| compound | symmetry | system | method | remark | result |
|---|---|---|---|---|---|
| LaYBi₂ | C2/m, no. 12 | - | DFT (r2SCAN) | - | density of states N(E) averaged over approximately E_F ± 0.4 eV 0.123 states/eV per atom |
| Ta₃NbAs₄O₄ | P1, no. 1 | - | DFT-LDA | - | density of states N(E) averaged over approximately E_F ± 0.4 eV 0.412 states/eV per atom |
| MoNb₅N₆ | P-62m, no. 189 | - | DFT (PBEsol) | - | density of states N(E) averaged over approximately E_F ± 0.4 eV 0.226 states/eV per atom; arithmetic mean of the Voigt and Reuss shear moduli 208.0 GPa; Hill-averaged Young's modulus 520.3 GPa; elastic tensor component C11 627.6 GPa; elastic tensor component C12 221.1 GPa; elastic tensor component C13 195.0 GPa |
| HfV3S3Se5 | P3m1 | on the lattice of HfSn3S3Se5 | rVV10 | - | density of states N(E) averaged over approximately E_F ± 0.4 eV 0.835 states/eV per atom; spin polarization P close to the Fermi level 78.14 %; maximum spin magnetic moment on a single atom 1.413 μB |
| HfSnS₂Se₂ | P-1, no. 2 | - | DFT (r2SCAN) | - | density of states N(E) averaged over approximately E_F ± 0.4 eV 0.135 states/eV per atom |
| Zr₂Se | Cmcm, no. 63 | - | GFN1-xTB (tight binding) | doubtful: it relaxed to a cell whose proportions differ from the given one's by over 8% | density of states N(E) averaged over approximately E_F ± 0.4 eV 4.255 states/eV per atom |
| MnCu | P4/mmm | - | hybrid DFT (HSE06) | - | density of states N(E) averaged over approximately E_F ± 0.4 eV 0.265 states/eV per atom; highest Gamma-point phonon wavenumber of the calculated cell 230.4 cm-1; maximum spin magnetic moment on a single atom 4.402 μB |
| Pt₃Se₆S₂ | P1, no. 1 | - | DFT (r2SCAN) | - | density of states N(E) averaged over approximately E_F ± 0.4 eV 0.426 states/eV per atom; highest Gamma-point phonon wavenumber of the calculated cell 303.4 cm-1 |
| BaAuSb | I4₁md, no. 109 | - | MS-PBEl | - | density of states N(E) averaged over approximately E_F ± 0.4 eV 0.249 states/eV per atom |
| VTa₄NbC₆ | P3m1, no. 156 | - | HSE12s | - | density of states N(E) averaged over approximately E_F ± 0.4 eV 0.292 states/eV per atom |
| RuSn₂ | I4/mcm, no. 140 | - | hybrid DFT (HSE06) | - | density of states N(E) averaged over approximately E_F ± 0.4 eV 0.460 states/eV per atom |
| MnP-type PtGe | Pnma | - | r²SCAN+SOC | - | density of states N(E) averaged over approximately E_F ± 0.4 eV 0.262 states/eV per atom |